HSE predicts that Hf4Nb4InGa [Cmmm] has an electronic DOS in a window of about ±0.2 eV centered on the Fermi energy of 0.734 states/eV per atom.
HSE predicts that AgHfSc2 [P4/mmm, tetragonal] has an electronic DOS in a window of about ±0.2 eV centered on the Fermi energy of 0.836 states/eV per atom, a mean Fermi speed of 3.314 10⁵ m/s, a modulus of rigidity (Hill average) of 39.02 GPa, a Hill-averaged Young's modulus of 100.4 GPa, a C11 of 142.9 GPa and a C12 of 35.23 GPa.
HSEsol predicts that Ni3Nb2Mg [P4/mmm, tetragonal] has an electronic DOS in a window of about ±0.2 eV centered on the Fermi energy of 0.445 states/eV per atom.
HSE gives Ir7Fe [Fm-3m, cubic] (20 GPa) (remark: not the ground state; doubtful) an electronic DOS in a window of about ±0.2 eV centered on the Fermi energy of 0.603 states/eV per atom.
r2SCAN+SOC gives SrCd2Bi2 [P-3m1] an electronic DOS in a window of about ±0.2 eV centered on the Fermi energy of 0.053 states/eV per atom.
rVV10 gives AgCu2Sn2 [P-6m2] an electronic DOS in a window of about ±0.2 eV centered on the Fermi energy of 0.388 states/eV per atom.
GGA-PBEsol gives InSb2 [P-3m1] an electronic DOS in a window of about ±0.2 eV centered on the Fermi energy of 0.544 states/eV per atom, a mean Fermi speed of 10.03 10⁵ m/s, an orientationally averaged unscreened plasma frequency of 8.418 eV, an ωp (basal plane) of 8.179 eV, an intraband plasma frequency ωp (E ∥ c) of 8.877 eV and a directionally averaged resistivity–mean free path product of 8.602 10⁻¹⁶ Ω m².
TASK predicts that Ga4Zn2InMgBa2 [C222, orthorhombic] (biaxially strained by -1.5% in the (001) plane, cell otherwise fixed) (remark: doubtful) has an electronic DOS in a window of about ±0.2 eV centered on the Fermi energy of 0.356 states/eV per atom.
HSE gives MoPt2-type VPt2 [Immm] (-0.75% biaxial strain in the (010) plane) an electronic DOS in a window of about ±0.2 eV centered on the Fermi energy of 0.472 states/eV per atom, a mean Fermi speed of 6.777 10⁵ m/s, an E_strain of 1.627 meV per atom and an average in-plane stress (tensile positive) of -2.652 GPa.
LDA predicts that RuBaAs [P4/nmm, tetragonal] (using the BaRuP cell parameters) has an electronic DOS in a window of about ±0.2 eV centered on the Fermi energy of 0.713 states/eV per atom.
rVV10 predicts that Sc2Y2CAs2 [I4/mmm, tetragonal] (using the Y2Sc2CSb2 cell parameters) has an electronic DOS in a window of about ±0.2 eV centered on the Fermi energy of 1.030 states/eV per atom.
HSE gives VNb4TaC3 [P3m1, trigonal] (remark: doubtful) an electronic DOS in a window of about ±0.2 eV centered on the Fermi energy of 0.216 states/eV per atom.
r²SCAN predicts that Mo5W2Zr [I4/mmm, tetragonal] has an electronic DOS in a window of about ±0.2 eV centered on the Fermi energy of 0.507 states/eV per atom.
HISS predicts that SnCu2Ti [I4/mmm, tetragonal] has an electronic DOS in a window of about ±0.2 eV centered on the Fermi energy of 0.426 states/eV per atom and a mean Fermi speed of 5.349 10⁵ m/s.
LDA gives Ti3S2Se4 [P-3m1, trigonal] an electronic DOS in a window of about ±0.2 eV centered on the Fermi energy of 0.313 states/eV per atom, a modulus of rigidity (Hill average) of 35.71 GPa, a Hill-averaged Young's modulus of 87.37 GPa, a C11 of 136.7 GPa, a C12 of 30.18 GPa and a C13 of 22.22 GPa.
vdW-DF3-opt2 predicts that Cu3AlS4 [I-42m] (+2.25% uniaxial strain along [001]) has an electronic DOS in a window of about ±0.2 eV centered on the Fermi energy of 0.679 states/eV per atom.
rVV10 predicts that ZrHfSe2Te2 [C2/m, monoclinic] has an electronic DOS in a window of about ±0.2 eV centered on the Fermi energy of 0.167 states/eV per atom, a modulus of rigidity (Hill average) of 19.82 GPa, a Hill-averaged Young's modulus of 48.59 GPa and a Poisson's ratio (Voigt–Reuss–Hill average) of 0.226.
OFR2 gives dicobalt silicide (Co2Si) [Fm-3m, cubic] (-1% isotropic strain within the (001) plane) an electronic DOS in a window of about ±0.2 eV centered on the Fermi energy of 1.370 states/eV per atom, a mean Fermi speed of 3.102 10⁵ m/s, a spin polarization near EF of -29.62 %, a largest single-site spin moment (m_max) of 0.190 Bohr magnetons, an E_strain of 2.526 meV per atom and an average in-plane stress (tensile positive) of -3.156 GPa.
r²SCAN predicts that HfIrPtNi [Pmmm] (on the lattice of TiIrPtNi) has an electronic DOS in a window of about ±0.2 eV centered on the Fermi energy of 0.427 states/eV per atom, a mean Fermi speed of 4.156 10⁵ m/s, a spin polarization near EF of -42.69 % and a largest single-site spin moment (m_max) of 0.464 Bohr magnetons.
GGA-PBEsol predicts that TiAu4 [I4/mmm] has an electronic DOS in a window of about ±0.2 eV centered on the Fermi energy of 0.502 states/eV per atom, a modulus of rigidity (Hill average) of 35.13 GPa, a Hill-averaged Young's modulus of 97.81 GPa, a C11 of 171.6 GPa, a C12 of 125.5 GPa and a C13 of 150.6 GPa.
AM05 predicts that AlAgZr [P-6m2, hexagonal] (+1.5% uniaxial strain parallel to [0001]) has an electronic DOS in a window of about ±0.2 eV centered on the Fermi energy of 0.675 states/eV per atom, a mean Fermi speed of 3.671 10⁵ m/s, an E_strain of 0.581 meV per atom and a uniaxial stress σ (positive in tension) of 1.125 GPa.
GGA-PBEsol predicts that Al2YLa [Amm2, orthorhombic] has an electronic DOS in a window of about ±0.2 eV centered on the Fermi energy of 1.009 states/eV per atom, a mean Fermi speed of 2.240 10⁵ m/s, a modulus of rigidity (Hill average) of 23.25 GPa, a Hill-averaged Young's modulus of 60.80 GPa, an orientationally averaged unscreened plasma frequency of 2.329 eV and a directionally averaged resistivity–mean free path product of 24.59 10⁻¹⁶ Ω m².
GGA-PBEsol predicts that Ga2ZnLa [P4/mmm, tetragonal] has an electronic DOS in a window of about ±0.2 eV centered on the Fermi energy of 0.498 states/eV per atom, a mean Fermi speed of 5.367 10⁵ m/s, a modulus of rigidity (Hill average) of 39.66 GPa, a Hill-averaged Young's modulus of 98.98 GPa, a C11 of 108.9 GPa and a C12 of 38.03 GPa.
r²SCAN predicts that Mg2SiSn [I4/mmm, tetragonal] has an electronic DOS in a window of about ±0.2 eV centered on the Fermi energy of 0.328 states/eV per atom, a mean Fermi speed of 11.68 10⁵ m/s, an orientationally averaged unscreened plasma frequency of 9.085 eV, an ωp (basal plane) of 9.832 eV, an intraband plasma frequency ωp (E ∥ c) of 7.369 eV and a directionally averaged resistivity–mean free path product of 8.516 10⁻¹⁶ Ω m².
GGA-PBEsol gives GaZr2C [P63/mmc, hexagonal] an electronic DOS in a window of about ±0.2 eV centered on the Fermi energy of 0.369 states/eV per atom, a modulus of rigidity (Hill average) of 93.04 GPa, a Hill-averaged Young's modulus of 227.8 GPa, a C11 of 280.1 GPa, a C12 of 76.90 GPa and a C13 of 73.41 GPa.
BEEF-vdW gives Pt2SiGe2 [Cm, monoclinic] an electronic DOS in a window of about ±0.2 eV centered on the Fermi energy of 0.336 states/eV per atom.
r²SCAN predicts that GaPt2Y3 [P4/mmm, tetragonal] has an electronic DOS in a window of about ±0.2 eV centered on the Fermi energy of 0.537 states/eV per atom.
HSE gives Ti6AgGe [P-6m2] (on the lattice of Ti6AgSn) (remark: doubtful: the average over energy may be far from the value at the Fermi level itself, and can even change the other way) an electronic DOS in a window of about ±0.2 eV centered on the Fermi energy of 0.712 states/eV per atom.
r²SCAN gives TiWV2 [Fm-3m, cubic] (3 GPa) an electronic DOS in a window of about ±0.2 eV centered on the Fermi energy of 1.635 states/eV per atom and a mean Fermi speed of 3.848 10⁵ m/s.
LDA gives AlPtSc [P-62m, hexagonal] an electronic DOS in a window of about ±0.2 eV centered on the Fermi energy of 0.717 states/eV per atom.
PBEsol+SOC predicts that PdOsAs [F-43m, cubic] has an electronic DOS in a window of about ±0.2 eV centered on the Fermi energy of 0.444 states/eV per atom and a mean Fermi speed of 6.600 10⁵ m/s.
GGA-PBEsol gives MoTiNb2 [F-43m, cubic] an electronic DOS in a window of about ±0.2 eV centered on the Fermi energy of 1.466 states/eV per atom, a mean Fermi speed of 4.522 10⁵ m/s, a modulus of rigidity (Hill average) of 34.92 GPa, a Hill-averaged Young's modulus of 98.58 GPa, a C11 of 266.3 GPa and a C12 of 145.6 GPa.